Calculated properties

Within r²SCAN, O interstitial near the amorphous HfO2/amorphous In3GaZn2O8 interface (5.1 Å deep in the a-HfO2 layer measured from interface 1, with bonds to 3 Hf and 1 O when charged +2, and to 3 Hf when charged -2) (remark: one site in one model; shallow levels aren't counted; includes a wider rearrangement of the stack; the defect moves or rebonds away from this site) is found to have a thermodynamically stable charge state with EF at the valence band maximum of amorphous In3GaZn2O8 of 0.00 e and a stable defect charge for the Fermi level at the bottom of the conduction band of amorphous In3GaZn2O8 of -2 e. C substituting for O, with H added, near the a-Al2O3/a-In3GaZn2O8 interface (2.3 Å into the a-In3GaZn2O8 from interface 1) was studied in HISS (remark: one site in one model; shallow levels aren't counted; the passivant doesn't stay bonded at the defect; includes a wider rearrangement of the stack; its depth differs with its charge), where its thermodynamically stable charge state with EF at the valence band maximum of amorphous In3GaZn2O8 equals 7 e and its stable defect charge for the Fermi level at the bottom of the conduction band of amorphous In3GaZn2O8 equals 5 e.